First-principles data

1. a-InGaZnO4 (cooling rate 3 K/ps), O atom (bonded to 1 Ga and 3 Zn; 2.94 Å from the defect) at interstitial H (charge -1; as H on metal; nearest metals Zn at 1.8 Å, Zn at 2.0 Å, Ga at 2.0 Å, Ga at 2.8 Å and Zn at 3.1 Å): LAK on r2SCAN geometries (remark: such values missed their lab check; a learned potential made the glass; usually not the lowest form at this charge) ¹⁷O C_Q -3.01 MHz
2. amorphous Ga-Zn oxide (Ga:Zn = 1:1), O atom (neighbours Ga at 1.89 Å (which has 5 O), Ga at 1.89 Å (4 O), Ga at 2.00 Å (4 O); 3.71 Å from the defect) at an O vacancy holding two H (charge 0; as two H on metals; the missing O was bonded to 2 Ga and 1 Zn; nearest metals Ga at 1.8 Å, Zn at 1.9 Å, Ga at 2.2 Å, Zn at 3.2 Å and Ga at 3.2 Å): DFT (r2SCAN) (remark: such values missed their lab check; a learned potential made the glass) ¹⁷O C_Q 5.01 MHz, EFG tensor asymmetry 0.32
3. OH-terminated amorphous SiO2 (4.1 OH nm⁻²), C atom (in C7H18NSi, which has no bond to the surface; bonded to 2 H, N and C; one of 2 alike) of reacted trimethyl(pyrrolidino)silane (turned into C7H18NSi (with H from the slab, with no bond to the surface)), surface concentration Γ = 0.69 nm⁻²: PBEsol ΔSCF on r2SCAN+rVV10 geometries (remark: not checked against measurements; one small patch, and a learned potential made the glass; the surface is metastable, as it has a lower form; other products may be lower) core-level C 1s binding-energy shift (relative to C bonded to 2 H, N and C in gaseous SiMe3(NC4H8)) 0.64 eV
4. O–P bond cleavage in adsorbed PO on Mo(321), leaving O* and P*: rev-vdW-DF2 (remark: this method missed its lab check) Ea from the adsorbed reactant 0.01 eV
5. monoclinic HfO2 in P21/c, interstitial Ni, charge +3, spin 1/2, about C1 symmetry, nucleus: Hf with 7 O at 2.02 to 2.23 Å and 1 Ni at 2.56 Å, 2.56 Å from the atom with the most spin: hybrid DFT (HSE06) (remark: hardly checked against measurements for such a metal; the isotropic part lacks core polarization) ¹⁷⁷Hf A-tensor eigenvalue of smallest magnitude -2.13 MHz, intermediate-magnitude principal value of the ¹⁷⁷Hf hyperfine tensor -2.86 MHz, hafnium-177 hyperfine interaction tensor eigenvalue farthest from zero -3.64 MHz
6. β-Si3N4(0001) with 6.0 × 10¹⁴ NH2/cm² and 6.0 × 10¹⁴ NH/cm², etch step (*N)2(*NH)Ge(NH2) + HF(g) → (*N)2(*NH)GeF + NH3(g) (HF replacing NH2; Ge in place of the reacting Si atom), computational cell spanning 1.50 nm² in the surface plane: HSE06-D3(BJ)//r2SCAN+rVV10 with a ωB97M-V cluster correction (remark: r2SCAN+rVV10 missed its lab check on barriers; a higher saddle may lie on the way; the saddle covers only a later part of the step; the saddle covers only part of the step) backward barrier from the surface-bound products 1.18 eV
7. the reaction CHCHCCH* → CHCHCC* + H* on Ru(10-15): r2SCAN+rVV10//rev-vdW-DF2 (remark: the same calculation in rev-vdW-DF2 missed its lab check) Ea from the adsorbed reactant 0.49 eV
8. Σ3 (11-1)/(-1-15) asymmetric tilt boundary with a [1-10] tilt axis in diamond-structured Si: DFT-PBEsol (remark: from thin grains and few k-points, so it can be tenths of an eV off; a lower structure may exist) highest occupied eigenvalue relative to the bulk VBM -0.14 eV, lowest unoccupied level relative to the bulk CBM 0.17 eV
9. Rh7B3 in P63mc, r2SCAN structure: HSE06 + Boltzmann transport with a constant relaxation time (remark: the same calculation in r2SCAN missed its lab check on Hall coefficients for a constant mean free path) ordinary low-field Hall coefficient RH for B ∥ a at 295 K (negative for electrons) -1.87 ×10⁻¹⁰ m³/C, 295 K low-field ordinary Hall coefficient (B along c, electrons negative, holes positive) 4.84 ×10⁻¹⁰ m³/C, ordinary ⟨RH⟩ (295 K, B → 0, orientation average) 0.367 ×10⁻¹⁰ m³/C
10. bare (111)-oriented rhodium surface, surface Rh atom (bonded to 9 Rh, and to O of the adsorbate; 0.1 Å above the adsorbate-free surface's top heavy atom; one of 2 alike) beside intact adsorbed MoO2Cl2, surface concentration Γ = 1.01 nm⁻²: r2SCAN ΔSCF on r2SCAN+rVV10 geometries (remark: its lab check passed, but had no case like this; at best metastable, as a reacted form is lower) Rh 3d5/2 core-level binding energy (CLBE, Fermi-level reference, aligned to one measured peak) 307.12 eV, rhodium 3d5/2 core-electron binding energy shift (ΔCEBE) from the same level in the substrate -0.10 eV, Rh 3d5/2 core-level shift excluding final-state screening, relative to the same line of the substrate -0.19 eV, final-state (screening) contribution to the Rh 3d5/2 binding energy shift from the substrate line 0.09 eV
11. ZrHfO4 in No. 7, complex formed by Al incorporated on the Zr sublattice and interstitial H, polar orthorhombic phase, Hf and Zr in alternate (001) planes, charge -2, atom: Hf with 1 H at 1.99 Å and 7 O at 2.03 to 2.36 Å, 2.0 Å from the defect: HSE06 ΔSCF on r2SCAN geometries (remark: such values missed their lab check, which had only other elements; the frozen core may make Hf's shifts 10 to 20% too large) Hf 4f core-level shift (CLS) referenced to the ideal bulk crystal -0.52 eV
12. anatase TiO2 co-doped with 2 La on Ti and 2 F on O sites per 8 formula units, minimum-energy configuration among those examined, no residual stress, sp. gr. P-1, anatase parent-cell axes (a ≤ b): r2SCAN+rVV10 (remark: this method missed its lab check; the anatase cell is partly reconstructed) frequency of the soft mode polarized along a 23 cm^-1, soft phonon frequency for polarization along b 82 cm^-1, c-axis soft-mode frequency 23 cm^-1, soft-mode fraction of the ionic dielectric constant along a 0.50, proportion of the ionic dielectric response along b arising from the soft phonon 0.26, proportion of the ionic dielectric response along c arising from the soft phonon 0.50